Calculated properties

Ti3Rh2Cd3 (P-62m); r2SCAN; modulus of rigidity 49 GPa; modulus of elasticity in tension 132 GPa
ScRh4Cd3 (I4/mmm); r2SCAN; modulus of rigidity 56 GPa; modulus of elasticity in tension 149 GPa
tetragonal Ni4 Pd1 Pt3 (P4mm, tetragonal); r2SCAN; modulus of rigidity 92 GPa; modulus of elasticity in tension 243 GPa
Sr2Ta5O9 (P4/mmm); r2SCAN+rVV10; modulus of rigidity 124 GPa; modulus of elasticity in tension 312 GPa